First-principles data

r2SCAN+rVV10 predicts that Nb 5-atom cluster supported on TiN(111) with a complete O layer occupying the next layer of N sites (unreacted with the surface) (remark: this method missed its lab check; a larger cell may hold a lower, longer shape; an idealized termination; the flat form isn't level) has an energy difference between heaped or upright and flat-lying structures (former minus latter) of -0.74 eV.
DFT (r2SCAN) predicts that the (C_{P}–C_{P}) defect complex in indium phosphide (InP) (charge +2, atom: C with 1 C at 1.26 Å and 3 In at 2.35 to 2.53 Å, part of the defect) (remark: leaves out electrons in basins with no nucleus) has a net Bader charge on C in the ground state of -0.21 e.
r2SCAN+rVV10 predicts that the reaction Ga(C2H5)3(g) + NH2* → NH(Ga(C2H5)2)* + C2H6(g) (exchange with a surface group; the two bonds swap partners) at a surface In atom on otherwise clean (10-10)-oriented InN surface (next to an H-covered N atom, in-plane cell area 1.61 nm²) (remark: not checked against measurements; the surface rearranged as it relaxed) has an E_ads before reaction (negative = bound) of -1.82 eV.
HISS predicts that S on O's site in β-Ga2O3 (C2/m) (on the O site with 3 Ga neighbours at a mean 1.91 Å, net spin 1 μB at charge +1 and 0 μB at charge 0) (remark: one charge is never the lowest (negative U); such values missed their lab check) has a structural relaxation energy of the q = +1 state from the atomic positions of the q = 0 state of 1.06 eV, an electron–phonon coupling strength (Huang–Rhys factor) in charge state +1, from the geometry of charge state 0 of 31, an effective mode energy in charge state +1, one-dimensional +1/0 configuration coordinate of 28 meV, a structural relaxation energy of the q = 0 state from the atomic positions of the q = +1 state of 1.15 eV, an electron–phonon coupling strength (Huang–Rhys factor) in charge state 0, from the geometry of charge state +1 of 32 and an effective mode energy in charge state 0, one-dimensional +1/0 configuration coordinate of 30 meV.
HSE06 ΔSCF predicts that an O atom (bonded to 1 H at 0.99 Å, 1 Zn at 1.98 Å and 1 In at 2.01 Å; bonded to the added H; 0.9 Å into the amorphous InGaZnO4 from the interface) at a Ga vacancy with added H (charge 0; 1.3 Å into the amorphous InGaZnO4 from the interface) in a stack of amorphous SiO2 on an amorphous InGaZnO4 substrate (structural model 2) (remark: atoms' shifts narrowly missed their lab check; one small model of the interface; includes a wider rearrangement of the stack; atoms move off their sites) has an O 1s binding energy shift with respect to the same atom without the defect of 0.60 eV.
r2SCAN on HSE06 geometries predicts that the (Fe_{Ga}–In_{Ga}) defect complex in gallium nitride (GaN) (charge +1, spin 2, about Cs symmetry, nucleus: In with 4 N at 2.09 to 2.16 Å, part of the defect, 3.2 Å from the atom with the most spin) (remark: the isotropic part lacks core polarization) has a Fermi contact hyperfine parameter a of ¹¹⁵In of 22.6 MHz and a ¹¹⁵In dipolar hyperfine coupling T (A∥ = A_iso + 2T) of 0.39 MHz.
RPBE//rev-vdW-DF2 predicts that the reaction SiH2* → SiH* + H* on Si-terminated tetragonal MoSi2(112) has a forward activation barrier from the adsorbed reactant of 0.64 eV.
B3LYP-D4/C-PCM gives the second transition state for H2O cleaving the Si-Si bond of the Si model cluster Si(SiH3)(OH)2-SiH3 in water (4 further explicit waters, in pure water, direct path with no adduct; at this point: H transfer) a Si–Si(leaving group) distance of 4.189 Å and an unsigned wavenumber of the imaginary mode of 552 1/cm.
PBEsol on HSE06 geometries predicts that the Pt_{Hf} defect in HZO (HfZrO4) (Pc) (polar orthorhombic phase, Hf and Zr in alternate (001) planes, charge +1, spin 1/2, about C1 symmetry, nucleus: Zr with 7 O at 2.01 to 2.38 Å, 2.38 Å from the atom with the most spin) (remark: not checked against measurements) has a ⁹¹Zr nuclear quadrupole coupling constant (NQCC) of -43.1 MHz.
DFT (r2SCAN) predicts that an O atom (bonded to 2 In and 2 Zn; 3.03 Å from the defect) at an O vacancy (charge +2; the missing O was bonded to 2 In and 2 Zn; nearest metals In at 2.4 Å, Zn at 2.5 Å, Zn at 2.7 Å, In at 2.8 Å and Zn at 2.9 Å) in non-crystalline In-Zn oxide of metal composition In:Zn = 1:2 (remark: such values missed their lab check; a learned potential made the glass; includes a lasting rearrangement of the glass) has an oxygen-17 quadrupolar coupling C_Q of -2.64 MHz and a quadrupolar asymmetry parameter ηQ of 0.65.
PBEsol on r2SCAN geometries gives vacancy-mediated migration of Os in hafnium nitride (HfN) (Fm-3m) (substituting for N, as a complex with a vacant N site) (remark: not checked against measurements) a solute–vacancy binding energy (positive = attractive) of 0.06 eV.
PBEsol on r2SCAN geometries predicts that vacancy-mediated migration of Pd in Ti2CN (I41/amd) (alloy with ordered site occupancy, diffusing atom at a Ti lattice site, forming a pair with a missing Ti atom) (remark: not checked against measurements; activation energies built on it missed their lab check) has an Em (3D) of 3.82 eV and a maximum saddle-point energy of the dopant-moving jumps, with the lowest dopant–vacancy pair as zero of 1.71 eV.
TASK gives a vacancy on a Ge site near the interface of pseudomorphic Ge on (001) Si (2.2 Å into the Ge from interface 1, Ge coordination 4) (remark: one site in one model; one charge is only metastable; the same calculation in HSE06 missed its lab check) a 0/-1 CTL with respect to the VBM of Ge of -0.08 eV.
ωB97M-V//r2SCAN+rVV10 predicts that the reaction Sc(acnac)2* + F* + Hacnac(g) → Sc(acnac)3* + HF(g) (acnac = 4-iminopent-2-en-2-olate) at a top Sc atom (originally bonded to 5 F) on 5-fold site on the ScF3(100) surface (1.62 nm² surface cell) (remark: not checked against measurements; a state may be metastable; crowded by its periodic images; includes a rearrangement of the surface) has an energy of reaction for ligand uptake of 0.61 eV.
hybrid DFT (HSE06) predicts that the Te_{O} defect in bixbyite indium oxide (Ia-3) (charge +1, spin 1/2, about C1 symmetry, nucleus: O with 4 In at 2.17 to 2.26 Å, 3.51 Å from the atom with the most spin) (remark: this charge is never the stable one) has a p-orbital spin population in the atom's PAW sphere of 0.027 electrons.
B3LYP-D4/C-PCM predicts that the INT3 species formed when aqueous NH3 cleaves the Si-N bond of the silicon nitride cluster model Si(NH2)3-NH2 (3 further explicit waters, etchant at 1 mol/L, associative path; at this point: adduct) has a silicon–nitrogen separation along the bond to the leaving group of 2.169 Å.